HSE03 run on Sr2Fe3O3S2 (space group Pbam), neutral O vacancy (6-fold site), 40-atom cell finished: net μ_spin per cell = 46 μB, maximum spin magnetic moment on a single atom = 3.439 μB
HSE run on FeIr3Ag2Rh10 (space group P4mm, tetragonal), pair arrangement: intermediate (remark: doubtful) finished: net μ_spin per cell = 9.103 μB
r²SCAN+rVV10 run on Cs2VBr6 (space group Fm-3m, cubic), Te_Br, 1/24 substitution finished: net μ_spin per cell = 3 μB
optB86b-vdW run on In3Ga3Al2P8 (space group Pm, monoclinic), neutral V_P (site 5 of 8), 32-atom host supercell (remark: doubtful: the moment doesn't fit the electron count, so bands are partly filled on this k-mesh) finished: net μ_spin per cell = 0.668 μB, maximum spin magnetic moment on a single atom = 0.045 μB
optB88-vdW run on Ba2SrB2O6 (space group C2/m, monoclinic), neutral Li_i, 33-atom host supercell (remark: doubtful) finished: net μ_spin per cell = 0.114 μB, maximum spin magnetic moment on a single atom = 0.024 μB
GGA-PBEsol run on BaTiV2O8 (space group C2/m, monoclinic), P_O (site 1 of 3), 1/32 substitution (remark: doubtful: the moment doesn't fit the electron count, so bands are partly filled on this k-mesh) finished: net μ_spin per cell = 0.778 μB, maximum spin magnetic moment on a single atom = 0.131 μB
r²SCAN run on AgInTe2 (silver indium ditelluride) (space group Pna2_1, orthorhombic), Pb_In, 1/8 substitution finished: net μ_spin per cell = 0.965 μB, maximum spin magnetic moment on a single atom = 0.134 μB
PBEsol0 run on spinel tricobalt tetraoxide, neutral Li_i, 28-atom host supercell finished: net μ_spin per cell = 1 μB, maximum spin magnetic moment on a single atom = 2.511 μB
LDA run on HP2-silicon(IV) sulfide, Au_Si (site 3 of 3), 1/12 substitution finished: net μ_spin per cell = 0.996 μB, maximum spin magnetic moment on a single atom = 0.175 μB
LDA+U run on cubic Hf3N4 (space group I-43d), Li substituting for Hf, 1 in 12 (remark: doubtful) finished: net μ_spin per cell = 0.259 μB, maximum spin magnetic moment on a single atom = 0.038 μB
r²SCAN+D3(BJ)-ATM run on perovskite calcium metastannate, Na_Ca, 1/8 substitution finished: net μ_spin per cell = 0.997 μB, maximum spin magnetic moment on a single atom = 0.180 μB
HSE run on Pb5Ge3O11 (PGO) (space group P3, trigonal), Bi_Pb (site 7 of 9), 1/15 substitution (remark: doubtful) finished: net μ_spin per cell = 0.500 μB, maximum spin magnetic moment on a single atom = 0.019 μB